{"formula": "bare Cu(111)", "case": "surface Cu atom (bonded to 9 Cu, and to Al of the adsorbate; 0.1 Å below the adsorbate-free surface's top heavy atom) beside intact adsorbed AlMeCl2, coverage 1.14 per nm²", "xc": "r2SCAN+rVV10", "minimum Cu–Cu bond length [Å]": 2.47, "Cu-Cu bond length (max) [Å]": 2.54, "copper–aluminum bond distance to the adsorbate [Å]": 2.48}